{"formula": "RuAl (CsCl structure) Σ3 (111)[1-10] STGB containing Mo substituted for Ru", "case": "solute concentration per unit boundary area: 3.24 nm⁻²", "xc": "PBEsol + Landauer transport", "remark": "the same calculation in r2SCAN missed its lab check on pure metals' clean boundaries; may not be converged", "additional specific resistance due to the solute [fΩ m²]": 0.62, "RA product [fΩ m²]": 2.11, "R̄ [%]": 74.5, "G/A (Landauer) [×10¹⁵ S/m²]": 0.3527}
{"formula": "monoclinic HfO2", "sg": "P21/c", "case": "S on O's site next to interstitial H, in its lowest form at each charge", "xc": "DD-r2SCAN", "remark": "not checked against measurements", "trap level Et − Ev (+/-) [eV]": 4.52, "pressure coefficient of the energy separation from the VBM up to the (+1/-1) level [meV/GPa]": 12, "d(EC − ET)/dp, +1/-1 level [meV/GPa]": -4}
{"formula": "tetragonal TiAl3 (titanium trialuminide)", "sg": "#139", "case": "bound He–vacancy pair, with the vacancy on the Ti site,, He in 12-fold Al coordination", "xc": "PBEsol on rescaled r2SCAN geometries", "remark": "not checked against measurements", "binding energy Eb between the vacancy and the He interstitial (zero-point vibrations omitted, positive if binding is favourable) [eV]": 2.36, "He–vacancy binding energy (relative to interstitial He, positive for attraction, with r2SCAN ZPE correction) [eV]": 2.39}
{"formula": "wurtzite ZnO with Ca on 25% of the cation sites", "case": "(0001) film at +2% biaxial strain, one quasi-random Zn36Ca12O48 cell, single domain", "xc": "DFT (PBEsol)", "remark": "not checked against measurements", "elastic tensor component C11 [GPa]": 165, "elastic tensor component C12 [GPa]": 103, "elastic tensor component C13 [GPa]": 91, "elastic tensor component C33 [GPa]": 120, "elastic tensor component C44 [GPa]": 39}
{"formula": "HfZrO4", "sg": "Pc", "case": "N on O's site next to Y on Hf's site, polar orthorhombic phase, Hf and Zr in alternate (001) planes, charge +2, at a 3-fold site of O, C1 symmetry, local vibrational mode: the only one", "xc": "r2SCAN meta-GGA", "remark": "its lab check passed, but had no case like this", "harmonic vibrational frequency [cm⁻¹]": 939, "ν̃_harm (¹⁴N → ¹⁵N at the defect's N) [cm⁻¹]": 919}
{"formula": "V_As–H complex near the pseudomorphic In0.5Ga0.5As/InP(001) interface", "case": "in the In0.5Ga0.5As, 0.8 Å away from interface 1", "xc": "HISS", "remark": "one site in one model; its depth differs with its charge; the same calculation in HSE06 missed its lab check", "Et − Ev (+2/0), In0.5Ga0.5As [eV]": 0.34}
{"formula": "RhO(chd)* → Rh(chd)* + O* step on the (100) facet of Rh", "case": "chd: 1,3-cyclohexadiene", "xc": "harmonic transition-state theory on RPBE//rev-vdW-DF2", "log10 of the forward rate constant in s⁻¹ at 200 °C": 10.8, "log10 of the forward rate constant in s⁻¹ at 300 °C": 11.2, "log10 of the forward rate constant in s⁻¹ at 400 °C": 11.4, "lg(k_rev/s⁻¹) at 300 °C, site-normalised, unit coverages": 9.6}
{"formula": "a shorted capacitor of polar (Pca21) Hf0.5Zr0.5O2 (001) between Ti-ended TiC(111) electrodes", "case": "8 cation planes thick, ordered alloy, rock-salt TiC strained to fit the film, abrupt single-domain model, polarization counted from cubic fluorite, polarized from bottom to top, with one O moved from the film's outermost layer into the electrode at the bottom interface, one per 79 Å², neutral cell", "xc": "spin-polarized r2SCAN+rVV10 on geometries relaxed without spin", "remark": "the same calculation in r2SCAN+rVV10 missed its lab check; an electrode reconstructed; the defect may be spread over several sites; the film became distorted at an interface", "reaction energy for oxygen transfer from the film into the electrode [eV]": 1.00}
{"formula": "BuSH adsorbed on bare monoclinic ZrO2(-111)", "case": "coverage 0.75 per nm², reacted: split into C4H9S (on Zr) and H (on O), 1 S-H bond opened", "xc": "ωB97M-V//r2SCAN+rVV10", "remark": "not checked against measurements; other products may be lower", "energy change on reactive adsorption of the gas-phase molecule (negative if exothermic) [eV]": -1.83}
{"formula": "gas-phase N2H4 addition to MoO2(acac)2 forming MoO(NH2NH)(acac)2(OH)", "case": "acac: acetylacetonate", "xc": "ωB97M-V//ωB97X-D3(BJ)", "Eckart tunneling coefficient of the highest-lying transition state at 100 °C": 4.8, "Eckart tunneling coefficient of the highest-lying transition state at 200 °C": 2.4, "Eckart tunneling coefficient of the highest-lying transition state at 300 °C": 1.8, "Eckart tunneling coefficient of the highest-lying transition state at 400 °C": 1.5}
{"formula": "cubic Al (aluminum)", "sg": "#225", "case": "copper atoms randomly occupying aluminum lattice sites, c = 5.8/100 per lattice site", "xc": "DFT (PBEsol)", "theoretical density [g cm⁻³]": 3.05, "volumetric strain with respect to the ideal crystal with an equal number of sites (error bar of at least 0.5 percentage points) [%]": -2.2}
{"formula": "polar orthorhombic (Pca21) Hf0.5Zr0.5O2 with Gd on 12.5% of the cation sites and F on 6.25% of the anion sites", "case": "fully relaxed, one Hf14Zr14Gd4O60F4 SQS, uniform switching through the tetragonal P4_2/nmc structure", "xc": "r2SCAN+rVV10", "remark": "not checked against measurements; the tetragonal structure is distorted", "energy barrier for polarization reversal [meV per formula unit]": 57.0, "energy of the switched state referenced to the as-built state, dopants staying on the same sites [meV per formula unit]": 15.6, "Ps = ΔP/2 along the c axis [μC cm⁻²]": 47.0}
{"formula": "amorphous Ga2O3", "case": "Ga atom (bonded to 5 O; 2.65 Å from the defect) at an O vacancy with one H 2.4 Å away (charge -1; as H on metal; the missing O was bonded to 4 Ga; the metals nearest to the vacant site are Ga at 1.2 Å, Ga at 1.5 Å, Ga at 3.2 Å, Ga at 3.4 Å and Ga at 3.4 Å)", "xc": "LAK on r2SCAN geometries", "remark": "such values missed their lab check; a learned potential made the glass; metals trap two of the electrons", "⁷¹Ga QCC (C_Q) [MHz]": 23.0}
{"formula": "SiO2 (amorphous, free surface OH: 1.4 nm⁻²)", "case": "etch step (*O)3Si(OH) + HF(g) + H2O(g) → (*O)2SiF(OH) + *OH + H2O(g) (HF breaking the Si-O back bond, with H2O as the proton's relay), Si site with initial Si-O bond lengths of 1.62, 1.64, 1.64 and 1.66 Å, cleavage of the 1.66 Å bond, 1.45 nm² surface cell", "xc": "RPBE//r2SCAN+rVV10", "remark": "not checked against measurements; one patch of a glass that a learned potential made; one site of one small amorphous model; the surface is metastable, as it has a lower form", "ΔE_ads of the co-adsorbed reactant pair (negative if favorable) [eV]": -0.50, "reaction energy ΔEr (free reactants → free products) [eV]": -1.62, "rxn energy (sep. reactants → sep. products, best site found) [eV]": -1.67, "adsorbed product complex energy with respect to the isolated reactants [eV]": -1.90, "energy required to desorb the volatile reaction product [eV]": 0.29}
{"formula": "wurtzite GaN", "sg": "P63mc", "case": "Sc on Ga's site next to interstitial Be, charge +2, Cs symmetry, atom: the defect's Be, with 3 N and 5 Ga as neighbours", "xc": "r2SCAN meta-GGA", "on-site IFC along the stiffest principal axis (rest of the lattice fixed) [eV/Å²]": 21.4, "middle eigenvalue of the on-site force-constant matrix with all other atoms held fixed [eV/Å²]": 17.2, "on-site force constant along the softest direction (all other atoms fixed) [eV/Å²]": 8.53}
{"formula": "gaseous Co(CO)(NO)(OH2)", "case": "name: aqua(carbonyl)(nitrosyl)cobalt", "xc": "G0W0@ωB97X-D3(BJ)//ωB97X-D3(BJ)", "remark": "not checked against measurements; spin-contaminated", "ionisation energy of occupied level 7, counted from the highest, degenerate levels grouped [eV]": 9.7, "ionisation energy of occupied level 8, counted from the highest, degenerate levels grouped [eV]": 13.7, "ionisation energy of occupied level 9, counted from the highest, degenerate levels grouped [eV]": 14.9, "ionisation energy of occupied level 10, counted from the highest, degenerate levels grouped [eV]": 14.9, "ionisation energy of occupied level 11, counted from the highest, degenerate levels grouped [eV]": 15.4, "ionisation energy of occupied level 12, counted from the highest, degenerate levels grouped [eV]": 15.5}
{"formula": "bare W(110)", "case": "O atom (bonded to H and S) of intact adsorbed MeSO3H, coverage 0.88 per nm²", "xc": "RPBE ΔSCF on r2SCAN+rVV10 geometries", "remark": "not checked against measurements; at best metastable, as a reacted form is lower", "core-level O 1s binding-energy shift (relative to O bonded to H and S in gaseous MeSO3H, after adding the adsorbate-free surface's work function) [eV]": -2.30}
{"formula": "amorphous InGaZnO4 cooled from the melt at 3 K/ps", "case": "O atom (neighbours Zn at 1.89 Å (which has 5 O), Zn at 1.94 Å (4 O), Zn at 1.99 Å (5 O), Zn at 2.10 Å (5 O)), quenched sample no. 5, free of defects, convolved with a 1 eV broadening function, energies calibrated on the observed peak of ZnO", "xc": "r2SCAN with half a core hole", "remark": "not checked against measurements; a learned potential made the glass", "oxygen K-edge photoabsorption cross section at peak 1 of 2 [Mb]": 1.41, "O K-edge XAS peak cross-section (peak 2 of 2) [Mb]": 0.81}
{"formula": "gaseous Mn(CO)(SMe2)", "case": "name: carbonyl(dimethyl sulfide)manganese", "xc": "ωB97M-V//ωB97X-D3(BJ)", "remark": "not checked against measurements; spin-contaminated", "adiabatic EA with rearrangement of the anion [eV]": 3.26}
{"formula": "amorphous In-Ga-Zn oxide (In:Ga:Zn = 3:2:1)", "case": "O atom (bonded to 2 In and 2 Ga; 2.47 Å from the defect) at interstitial H (charge -1; as H on metal; nearest metals In at 1.8 Å, In at 1.9 Å, Ga at 2.9 Å, Ga at 3.0 Å and Ga at 3.1 Å)", "xc": "r2SCAN meta-GGA", "remark": "not checked against measurements; a learned potential made the glass; usually not the lowest form at this charge; includes a lasting rearrangement of the glass; without the cell's charged background, about 0.2 eV higher per unit of positive charge; with the core hole its sign may differ", "O 1s binding energy shift without final-state effects, relative to the O average in the defect-free film [eV]": 0.29, "O 1s binding energy shift in the initial-state approximation, relative to the same atom without the defect [eV]": -0.17}
{"formula": "thermal ALD recipe for Ni2Al3 that doses Ni(CO)4 and then AlH3(N(CH3)3) onto the Al-terminated Ni2Al3(10-11) substrate", "case": "doses: 10 Pa for 2 s then 100 Pa for 10 s, with 5 s purges", "xc": "a mean-field microkinetic model on optB88-vdW//rev-vdW-DF2 (worse than guessing on published processes)", "remark": "this model missed its lab check; growth from the precursor alone may be false; the model has no sink for the precursor's carbon, so any that stays limits growth; saturation is unsure, as dense layers rebuild the surface; unlimited, CVD-like growth from an endless supply of gas, off the film's composition, with solid C favoured; the amount may depend on the film's assumed reach; the co-reactant alone keeps depositing its own metal", "net Al GPC at 300 °C [atoms/nm²]": 1e+07, "net Ni GPC at 300 °C [atoms/nm²]": 2300}
{"formula": "clean Ru(10-10)", "case": "ordered monolayer of the thiol C12H26S (R-SH → RS* + ½ H2, R = dodecyl)", "xc": "rev-vdW-DF2", "remark": "not checked against measurements; a small difference, which magnifies errors", "energy change per molecule added on taking the packing density from 3.49 to 4.36 per nm² (negative if energy is released) [eV]": -3.6}
{"formula": "BF3 on clean hexagonal La2O3(0001)", "case": "associative (non-dissociative) adsorption at 0.83 nm⁻²", "xc": "r2SCAN+rVV10", "remark": "not checked against measurements", "adsorption energy E_ads (negative = exothermic) [eV]": -2.63}
{"formula": "the reaction HfCp2(NH)Cl2* → HfCp2(NH)Cl* + Cl* on Hf/N-terminated HfN(100)", "xc": "harmonic transition-state theory on RPBE//rev-vdW-DF2", "remark": "the saddle has no imaginary mode on a rigid slab", "log10 of the forward rate constant in s⁻¹ at 200 °C": 8.9, "log10 of the forward rate constant in s⁻¹ at 300 °C": 9.4, "log10 of the forward rate constant in s⁻¹ at 400 °C": 9.7, "lg(k_rev/s⁻¹) at 300 °C, site-normalised, unit coverages": 4.9}
{"formula": "(Bi, F) co-doped rutile TiO2 with 1 Bi replacing Ti and 1 F replacing O in 16 formula units", "case": "lowest-energy supercell configuration found, free of stress, orthorhombic Fmm2", "xc": "r2SCAN+rVV10", "remark": "not checked against measurements; the rutile cell can't hold a distortion that may lower it", "Bi effective coordination number": 6, "maximum displacement d_max of Bi from its ideal site [angstrom]": 0.04, "maximum displacement d_max of O from its ideal site [angstrom]": 0.31, "maximum displacement d_max of F from its ideal site [angstrom]": 0.10}
{"formula": "the reaction (CH3)3CNH2* → (CH3)3CNH* + H* on Mo(110) precovered with 5.3 I per nm²", "case": "1.12 nm² cell", "xc": "harmonic transition-state theory on RPBE//rev-vdW-DF2", "remark": "the layer rearranges into a higher form than its reference, and a lower one may exist; any barrier to entering the layer is left out; may be too fast, as any rise to the separated fragments isn't counted", "log10(reaction probability per collision from the gas) at 300 °C, site blocking by the layer ignored": -19.7}
{"formula": "4H-silicon carbide", "case": "gallium-on-silicon substitution neighboring a beryllium-on-silicon substitution, 4H polytype, charge 0, spin 1/2, on the hexagonal site of Si and the hexagonal site of Si, about C1 symmetry, nucleus: Si with 4 C at 1.85 to 1.91 Å, 1.85 Å from the atom with the most spin", "xc": "r2SCAN on HSE06 geometries", "remark": "not fully relaxed; probably depends on the cell's size", "net spin within the atom's Voronoi cell [electrons]": 0.002}
{"formula": "amorphous gallium-zinc oxide (1:5 Ga:Zn)", "case": "O atom (bonded to 3 Ga; 2.74 Å from the defect) at an O vacancy holding two H (charge 0; as two H on metals; the missing O was bonded to 2 Ga and 1 Zn; nearest metals Ga at 1.8 Å, Zn at 2.0 Å, Ga at 2.8 Å, Zn at 3.2 Å and Zn at 3.3 Å)", "xc": "r2SCAN meta-GGA", "remark": "such values missed their lab check; a learned potential made the glass; includes a lasting rearrangement of the glass", "¹⁷O QCC (C_Q) [MHz]": 5.08, "quadrupolar asymmetry parameter ηQ": 0.48}
{"formula": "cubic boron arsenide", "sg": "#216", "case": "silicon interstitial, neutral defects at 1e20 cm⁻³", "xc": "r2SCAN + T-matrix and Boltzmann transport", "remark": "this method missed its lab check; its structure depends on the supercell's size", "defect contribution to the mean phonon scattering rate at 1.5 THz [ns⁻¹]": 10, "defect contribution to the mean phonon scattering rate at 2 THz [ns⁻¹]": 100, "defect contribution to the mean phonon scattering rate at 3 THz [ns⁻¹]": 100, "defect contribution to the mean phonon scattering rate at 4 THz [ns⁻¹]": 120, "defect contribution to the mean phonon scattering rate at 6 THz [ns⁻¹]": 83, "defect contribution to the mean phonon scattering rate at 8 THz [ns⁻¹]": 72}
{"formula": "Ge (germanium)", "case": "nitrogen on a lattice site neighboring carbon on a lattice site, most favourable atomic arrangement for each defect charge", "xc": "HSE06 hybrid DFT", "remark": "a charge isn't stable at this strain", "defect level E(-1/-2) − Ev, hydrostatic strain with ΔV/V₀ = +1.5% [eV]": 0.289, "Ev-referenced -1/-2 charge-state transition energy at +2% biaxial strain in the (001) plane, most favourable orientation [eV]": -0.169}
{"formula": "initial complex of Co(CH2CHCH2)(CO)3 with Al(CH3)3 on the gas-phase ligand-exchange pathway to Co(CH3)(CO)3 + Al(CH2CHCH2)(CH3)2", "case": "spin-zero state", "xc": "ωB97X-D3(BJ)", "Co-C bond length (bond that breaks during the reaction) [angstrom]": 2.01, "Mayer bond order of the Co–C bond broken in the reaction": 1.95, "Al-C bond length (bond that breaks during the reaction) [angstrom]": 1.97, "Mayer bond order of the Al–C bond broken in the reaction": 1.06, "cobalt–carbon distance for the bond that the reaction forms [angstrom]": 3.79, "Co-C Mayer bond order (bond formed by the reaction)": 0.00}
{"formula": "β-Si3N4(10-10) with NH2 and NH coverages of 4.5 and 4.5 nm⁻²", "case": "recoil ejection of N from the surface, 17.59 eV N recoil perpendicular to and away from the surface, site 2.70 Å below the outermost atom, 3 N–Si surface bonds, cell area 1.32 nm², 0 K, one run", "xc": "r2SCAN molecular dynamics", "max. N restoring force [eV/Å]": 10.86, "N rise at F_max [angstrom]": 1.42, "emission angle with respect to the normal at the moment the nitrogen escapes the surface [°]": 35, "E_kin,∥(N) on clearing the surface [eV]": 0.67, "slab kinetic energy as the N atom clears the surface [eV]": 1.49, "maximum atomic displacement in the slab as the N atom clears the surface [angstrom]": 2.15}